According to PBE, Al2PAs (Cm) has a mean atomic volume of 22 Å3/atom.
At the PET-OMat-S (machine-learned potential) level, Zr4TiN5 (R-3m) (+0.5% biaxial strain in the (0001) plane) shows a ΔE vs. the undeformed cell of 0.729 meV per atom and an average of the two in-plane principal stresses (tension taken as positive) of 1.995 GPa.
According to SCAN, TaNb$_3$Se$_8$ (P2/m) has an electronic density of states near the Fermi level (within about 0.4 eV) of 0.608 states/eV per atom.
At the r2SCAN level, PbBi (C2/m) (+0.8% biaxial strain in the (001) plane) (remark: doubtful: it relaxed to a cell whose proportions differ from the given one's by over 8%) shows an electronic density of states near the Fermi level (within about 0.2 eV) of 0.527 states/eV per atom, a ΔE vs. the undeformed cell of 0.765 meV per atom and an average of the two in-plane principal stresses (tension taken as positive) of 0.405 GPa.
According to LDA, TlBiS$_2$ (R$\bar{3}$m) (remark: doubtful: the gap is so narrow that the bands may be crossed or inverted) has a calculated minimum direct energy gap of 0.021 eV. Experiment gives it a band gap of 0.4 eV.
At the PBE level, rutile NbO$_2$ (external pressure of 6 GPa) shows an electronic density of states near the Fermi level (within about 0.2 eV) of 0.517 states/eV per atom.
According to LDA, PdCoNi$_2$ (F$\bar{4}$3m) has a calculated electronic band gap of 0.0 eV.
According to PBE+D3(BJ), NbPtS2Se2 (P3m1) has a formation energy of -0.7 eV per atom.
At the PBEsol level, In4P2AsSb (Cm) (remark: doubtful) shows a Debye temperature from elastic constants of 246.2 K.
At the PBE level, Rb$_2$NiTe$_2$ (Immm) (applied [100]–[010] shear of +3%) (remark: without LO-TO splitting) shows a highest phonon wavenumber at q = 0 (without LO–TO splitting) of 230 cm^-1.
At the PBE level, SnSiO4 (C2) (+2% uniaxial strain along [100]) shows a calculated electronic band gap of 2.8 eV.
At the PBE level, BaSrTi$_2$O$_6$ (I4mm) (applied [001]–[100] shear of +4.5%) shows a conduction-band effective mass of 0.84 m_0.